Simulation summary

When the largely disordered AlMg–a-HfO2 interface, with 4.5 interfacial O atoms per nm² is calculated with r2SCAN (remark: a learned potential made the glass; this method failed its lab check), the effective work function is 3.331 eV.
We ran r2SCAN on the AlTc–a-ZrO2 interface (remark: a learned potential made the glass; this method failed a lab check: effective work function on HfO₂) and found that its effective work function is 3.928 eV.
When the crystalline ScZr–a-HfO2 interface is calculated with r2SCAN (remark: a learned potential made the glass; this method failed its lab check), the effective work function is 3.486 eV.
When the crystalline MoVC2–a-HfO2 interface, with 4.5 interfacial O atoms per nm² is calculated with r2SCAN (remark: a learned potential made the glass; this method failed its lab check), the effective work function is 4.414 eV.
We ran r2SCAN on the Mn3Co–a-SiO2 interface (remark: a learned potential made the glass) and found that its effective work function is 4.301 eV, its work function of the parted electrode is 4.521 eV and its unrelaxed work of separation is 0.924 J/m².
We ran r2SCAN on crystalline ZrAlC2 on amorphous HfO2 (remark: a learned potential made the glass; this method failed its lab check) and found that its effective work function is 3.429 eV.
We ran r2SCAN on the largely disordered PbPt–a-HfO2 interface, with 2 interfacial O atoms per nm² (remark: a learned potential made the glass; this method failed its lab check) and found that its effective work function is 4.969 eV.
When the Sr3Pt–a-Al2O3 interface is calculated with r2SCAN (remark: a learned potential made the glass; this method failed a lab check: effective work function on HfO₂), the effective work function is 3.150 eV.
When crystalline NbAlC2 on amorphous HfO2 with 7 O/nm² between them is calculated with r2SCAN (remark: a learned potential made the glass; this method failed its lab check), the effective work function is 4.079 eV.
We ran r2SCAN on the crystalline Ta3Hf–a-ZrO2 interface, with 2 interfacial O atoms per nm² (remark: a learned potential made the glass; this method failed its lab check) and found that its effective work function is 3.774 eV.
We ran r2SCAN on the zinc–a-HfO2 interface (remark: a learned potential made the glass; this method failed a lab check: effective work function on HfO₂) and found that its effective work function is 3.869 eV.
We ran r2SCAN on Ir3Al on amorphous Al2O3 (remark: a learned potential made the glass; this method failed a lab check: effective work function on HfO₂) and found that its effective work function is 4.512 eV.
When the Co3Hf–a-HfO2 interface is calculated with r2SCAN (remark: a learned potential made the glass; this method failed a lab check: effective work function on HfO₂), the effective work function is 3.815 eV.
We ran r2SCAN on the crystalline Nb3MoN4–a-HfO2 interface, with 4.5 interfacial O atoms per nm² (remark: a learned potential made the glass; this method failed its lab check) and found that its effective work function is 4.945 eV.
We ran r2SCAN on the Nb3Zn–a-HfO2 interface (remark: a learned potential made the glass; this method failed a lab check: effective work function on HfO₂) and found that its effective work function is 3.778 eV.
When the crystalline V3TaC4–a-ZrO2 interface, with 7 interfacial O atoms per nm² is calculated with r2SCAN (remark: a learned potential made the glass; this method failed its lab check), the effective work function is 3.981 eV.
We ran r2SCAN on the CdW–a-HfO2 interface (remark: a learned potential made the glass; this method failed a lab check: effective work function on HfO₂) and found that its effective work function is 3.794 eV.
When the aluminum antimonide–a-HfO2 interface is calculated with r2SCAN (remark: a learned potential made the glass; this method failed a lab check: effective work function on HfO₂), the effective work function is 3.452 eV.
We ran r2SCAN on the largely disordered TlZr–a-Al2O3 interface, with 4.5 interfacial O atoms per nm² (remark: a learned potential made the glass; this method failed its lab check) and found that its effective work function is 3.699 eV.
We ran r2SCAN on the crystalline AuMo–a-HfO2 interface, with 2 interfacial O atoms per nm² (remark: a learned potential made the glass; this method failed its lab check) and found that its effective work function is 4.614 eV.
When the crystalline Ru3Hf–a-HfO2 interface is calculated with r2SCAN (remark: a learned potential made the glass; this method failed its lab check), the effective work function is 4.213 eV.
We ran r2SCAN on the largely disordered IrSc–a-Al2O3 interface, with 7 interfacial O atoms per nm² (remark: a learned potential made the glass; this method failed its lab check) and found that its effective work function is 3.787 eV.
When the largely disordered Al3Au–a-Al2O3 interface, with 2 interfacial O atoms per nm² is calculated with r2SCAN (remark: a learned potential made the glass; this method failed its lab check), the effective work function is 3.671 eV.
When crystalline Au3Ni on amorphous Al2O3 with 4.5 O/nm² between them is calculated with r2SCAN (remark: a learned potential made the glass; this method failed its lab check), the effective work function is 6.653 eV.
We ran r2SCAN on the BaNi–a-SiO2 interface (remark: a learned potential made the glass) and found that its effective work function is 2.815 eV and its work function of the parted electrode is 2.304 eV.
We ran r2SCAN on the Os3Al–a-HfO2 interface (remark: a learned potential made the glass; this method failed a lab check: effective work function on HfO₂) and found that its effective work function is 4.041 eV.
We ran r2SCAN on the crystalline TiZrN2–a-ZrO2 interface, with 7 interfacial O atoms per nm² (remark: a learned potential made the glass; this method failed its lab check) and found that its effective work function is 4.565 eV.
We ran r2SCAN on the crystalline Cu3Mo–a-ZrO2 interface, with 7 interfacial O atoms per nm² (remark: a learned potential made the glass; this method failed its lab check) and found that its effective work function is 4.598 eV.
When the AgW–a-HfO2 interface is calculated with r2SCAN (remark: a learned potential made the glass; this method failed a lab check: effective work function on HfO₂), the effective work function is 3.944 eV.
We ran r2SCAN on Os3Ir on amorphous HfO2 (remark: a learned potential made the glass; this method failed a lab check: effective work function on HfO₂) and found that its effective work function is 4.448 eV.
When the crystalline vanadium trialuminide–a-Al2O3 interface, with 7 interfacial O atoms per nm² is calculated with r2SCAN (remark: a learned potential made the glass; this method failed its lab check), the effective work function is 3.883 eV.
When Bi3Zr on amorphous Al2O3 is calculated with r2SCAN (remark: a learned potential made the glass; this method failed a lab check: effective work function on HfO₂), the effective work function is 4.170 eV.